At the r²SCAN level, CoFe2VO6 (space group R3) shows a mean atomic volume of 9.9 Å³/atom.
According to PBE, ScFeCo3B4 (space group Pmn2_1) has a formation energy from the elements of -0.51 eV atom⁻¹.